Calculations on N on O's site next to N on O's site in Si2N2O (Cmc21) (charge +1, spin 1/2, about Cs symmetry, nucleus: Si with 1 O at 1.62 Å and 3 N at 1.72 to 1.75 Å, 5.59 Å from the atom with the most spin, mean of 2 alike) with DD-PBE0 on HSE06 geometries yield an integrated spin magnetization in the atom's Voronoi volume of 0.001 electrons.
With HSE06, we obtain for Pt on Si's site next to interstitial Li in diamond cubic Si (Fd-3m) (charge -1, spin 1, about Cs symmetry, nucleus: Si with 4 Si at 2.35 to 2.37 Å, 3.72 Å from the atom with the most spin, mean of 2 alike) (remark: the ground state is unsure; sensitive to the k-mesh) an integrated spin magnetization in the atom's Voronoi volume of 0.041 electrons, a PAW-sphere s spin population of the atom of 0.004 electrons, a l = 1 component of the spin population in the atom's PAW sphere of 0.008 electrons and a d-orbital spin population in the atom's PAW sphere of 0.004 electrons.
With PBEsol on HSE06 geometries, we obtain for substitutional Ta on the Si site in zinc-blende SiGe (an ordered alloy, charge 0, spin 1/2, about D2d symmetry, nucleus: Si with 4 Ge at 2.40 Å, 3.95 Å from the atom with the most spin, mean of 4 alike) an integrated spin magnetization in the atom's Voronoi volume of -0.001 electrons.
Calculations on a substitutional Au impurity in cubic diamond (C) (charge +1, spin 1, about C3v symmetry, nucleus: Au with 7 C at 1.90 to 2.52 Å, part of the defect and with the most spin) with r²SCAN on HSE06 geometries yield an integrated spin magnetization in the atom's Voronoi volume of 0.367 electrons.
Calculations on substitutional Ga on the Al site next to substitutional Cl on the O site in corundum (Al2O3) (charge +2, spin 1/2, about C1 symmetry, nucleus: O with 3 Al at 1.87 to 2.04 Å and 1 Ga at 2.11 Å, 2.64 Å from the atom with the most spin) with r²SCAN on HSE06 geometries yield an integrated spin magnetization in the atom's Voronoi volume of 0.033 electrons.
With PBEsol on HSE06 geometries, we obtain for substitutional Ti on the Mg site in MgO (charge 0, spin 1, about C2h symmetry, nucleus: Ti with 6 O at 2.14 to 2.19 Å, part of the defect and with the most spin) an integrated spin magnetization in the atom's Voronoi volume of 1.597 electrons.
Calculations on Mg on Hf's site next to W on Hf's site in monoclinic HfO2 (P21/c) (charge -2, spin 1, about C1 symmetry, nucleus: Hf with 7 O at 2.04 to 2.25 Å, 3.42 Å from the atom with the most spin) with DD-PBE0 on HSE06 geometries yield an integrated spin magnetization in the atom's Voronoi volume of 0.006 electrons.
With PBEsol on HSE06 geometries, we obtain for substitutional Y on the Ge site in alpha-quartz GeO2 (charge +2, spin 3/2, about C1 symmetry, nucleus: Ge with 4 O at 1.74 to 1.79 Å, 1.79 Å from the atom with the most spin) (remark: a lower, rearranged state exists; a state with opposed spins is lower; the ground state is unsure) an integrated spin magnetization in the atom's Voronoi volume of -0.011 electrons.